Computed values

formula  symmetry  method  remark  magnetic moment [μ_B/atom]
rhombohedral Na₃SmCl₆  R3, rhombohedral  r²SCAN+rVV10  4f moments left out  0.00